Computed values

1. bare Ru(0001) surface, reaction Ti(NMe2)4 → C8H23N4Ti* + H* (by C-H scission; Ti(NMe2)4 = tetrakis(dimethylamido)titanium) at a full inhibitor layer of bis(dimethylamino)dimethylsilane (bound by SiMe2(NMe2)2 → SiC6H17N2* + ½ H2; 1.9 per nm²), slab cell with a surface area of 1.57 nm²: r²SCAN+rVV10 (remark: the inhibitors move aside, over an unknown barrier) reacting C-H distance at the transition state 1.74 Å, reacting H-Ru distance at the transition state 2.13 Å, reacting C-Ru distance at the transition state 2.64 Å
2. bare W(110) surface, reaction Ru(tmm)(CO)3 → C7H5O3Ru* + H* (by C-H scission; Ru(tmm)(CO)3 = tricarbonyl(trimethylenemethane)ruthenium) at a full inhibitor layer of ethanol (bound by EtOH → C2H5O* + ½ H2; 6.7 per nm²), slab cell with a surface area of 1.48 nm²: r²SCAN+rVV10 (remark: the inhibitors move aside, over an unknown barrier) reacting C-H distance at the transition state 1.66 Å, reacting H-W distance at the transition state 1.77 Å, reacting C-W distance at the transition state 2.43 Å
3. bare Cu(111) surface, reaction Hf(OiPr)4 → C12H27HfO4* + H* (by C-H scission; Hf(OiPr)4 = tetraisopropoxohafnium) at a full inhibitor layer of aniline (bound by aniline → C6H6N* + ½ H2; 5.4 per nm²), less one molecule per cell,, slab cell with a surface area of 1.48 nm²: r²SCAN+rVV10 reacting C-H distance at the transition state 1.88 Å, reacting H-Cu distance at the transition state 1.62 Å, reacting C-Cu distance at the transition state 2.14 Å